First-principles data

crystal	case	theory	remark	result
reaction Ir(PF3)* → Ir* + PF3* on Si-terminated IrSi(011) (axes b < a < c) precovered with 10.2 P per nm²	1.57 nm² cell	RPBE//rev-vdW-DF2	this method puts whole depositions too far uphill; the surface itself rearranges; the layer rearranges into a higher form than its reference, and a lower one may exist; an adsorbed state may be short-lived	reaction energy (each species adsorbed separately) 1.60 eV
CuCl(110)	ligand transfer Cl* + Al(CH3)3 → CH3* + AlCl(CH3)2, which hands CH3 to a top Cu atom (originally bonded to 3 Cl), 1.60 nm² cell	ωB97M-V//r²SCAN+rVV10	not checked against measurements; the product has a lower form; the whole slab distorted, so it may not be the real surface	reaction energy (from the most strongly bound state found to the separated products) 1.75 eV
Ge(111) with a single hydrogen atom chemisorbed on each first-layer germanium atom	etch step (*Ge)GeH(OH)2 → *GeH + Ge(OH)2(g) (Ge(OH)2 leaving), 1.25 nm² cell	rev-vdW-DF2//r²SCAN+rVV10	r2SCAN+rVV10 missed its lab check on desorption	reaction energy (to the separated products) 0.66 eV; desorption energy of the gaseous product 0.24 eV
reaction Al(CH3CH(CH2)CH3)2(iPr-amd)* → Al(CH3CH(CH2)CH3)2* + iPr-amd* on Al/Cu-terminated η2-CuAl(001) (axes b < c < a)	iPr-amd: N,N'-diisopropylacetamidinate	rev-vdW-DF2	this method puts whole depositions too far uphill	reaction energy (each species adsorbed separately) -0.59 eV
*CH3CH2OH → *CH3CHOH + *H on (CH3)3CN*-precovered Mo(110), 2.9 (CH3)3CN* nm⁻²	1.75 nm² cell	optB88-vdW//rev-vdW-DF2	not checked against measurements	reaction energy (each species adsorbed separately) -0.36 eV
surface step CH3OH* + F* → CH3O* + HF* on an Rh(111) slab carrying 9.9 preadsorbed F atoms per nm²	1.01 nm² cell	r²SCAN+rVV10//rev-vdW-DF2	not checked against measurements; an adsorbed state may be short-lived; the slab's lower magnetic state isn't used	reaction energy (each species adsorbed separately) -0.52 eV
bare Al(111) surface	reaction Cl* + SiH3* → SiH3Cl (ligand's removal by a reducing agent's fragment; following SiH3Cl → SiH3* + Cl*; the grafted Si is bonded to one Al of the surface), 1.10 nm² cell	RPBE//r²SCAN+rVV10	not checked against measurements; its electronic state is in doubt	reaction energy (to the adsorbed products, before desorption) 0.28 eV; desorption energy of the gaseous product -0.11 eV
otherwise clean GaSb(110) surface	reaction AsHC(CH3)3* → AsH* + H* + CH2C(CH3)2(g) (β-hydride elimination; the group's β H atom goes to a surface Sb atom that is three or more bonds from its site) at two bonded surface atoms (Ga-AsHC(CH3)3 and Sb-H), 1.58 nm² cell	rev-vdW-DF2//r²SCAN+rVV10	not checked against measurements	reaction energy (to the separated products) 2.13 eV
Ru(10-10) with 4.4 F/nm² on the terrace	etch step *RuF2 + *F → RuF3(g) (the Ru is an adatom, and takes F from the terrace), 0.92 nm² cell	RPBE//r²SCAN+rVV10	not checked against measurements; its electronic state is in doubt; r2SCAN+rVV10's magnetism here may be an artefact; the open-shell product is less sure	reaction energy (to the separated products) 3.29 eV; desorption energy of the gaseous product 3.26 eV
dissociation of adsorbed SiCl2 into adsorbed SiCl and Cl on the Co/Si-terminated CoSi2(110) surface	-	optB88-vdW//rev-vdW-DF2	not checked against measurements	reaction energy (each species adsorbed separately) -0.32 eV
cyclo[C(O)CCH2CHCCCH2CH2]_ads → cyclo[C(O)CCHCHCCCH2CH2]_ads + H_ads at the iridium (100) surface	-	r²SCAN+rVV10//rev-vdW-DF2	not checked against measurements	reaction energy (each species adsorbed separately) -0.21 eV
step H2O* + Br* → HBr* + OH* on Mo5Si3(110) with Si termination	-	optB88-vdW//rev-vdW-DF2	not checked against measurements	reaction energy (each species adsorbed separately) 0.89 eV